First-principles data

Crystal, Space group, Theory, Result
hexagonal Nb3InBi5, "P6/mmm, hexagonal", r²SCAN+rVV10, DOS-weighted average of E − EF over occupied Bi 6s states -11.17 eV; 6p orbital population per Bi atom (occupied states) 3.2; DOS-weighted average of E − EF over occupied Bi 6p states -2.94 eV
orthorhombic Ta2TeS3, "Imm2, orthorhombic", r²SCAN+rVV10, DOS-weighted average of E − EF over occupied S 3p states -3.52 eV
hexagonal UPH, "P-6m2, hexagonal", r²SCAN, DOS-weighted average of E − EF over occupied H 1s states -4.16 eV
monoclinic Y6SnP3S2, "C2/m, monoclinic", r²SCAN, DOS-weighted average of E − EF over occupied P 3p states -3.13 eV; 3p orbital population per S atom (occupied states) 4.7; DOS-weighted average of E − EF over occupied S 3p states -4.77 eV
La6AsTe5, C2/m, r²SCAN+rVV10, DOS-weighted average of E − EF over occupied As 4p states -2.83 eV; 5s orbital population per Te atom (occupied states) 1.6; DOS-weighted average of E − EF over occupied Te 5s states -12.17 eV; 5p orbital population per Te atom (occupied states) 4.4; DOS-weighted average of E − EF over occupied Te 5p states -3.92 eV
Tl2AgHg2Br8, C2/m, r²SCAN+rVV10, DOS-weighted average of E − EF over occupied Hg 5d states -6.80 eV; 4p orbital population per Br atom (occupied states) 5.4; DOS-weighted average of E − EF over occupied Br 4p states -2.53 eV
orthorhombic PdSiTe4, "Cmc21, orthorhombic", r²SCAN+rVV10, DOS-weighted average of E − EF over occupied Te 5p states -3.69 eV
rhombohedral RbEuS2, "R-3m, rhombohedral", r²SCAN+rVV10, DOS-weighted average of E − EF over occupied S 3p states -1.51 eV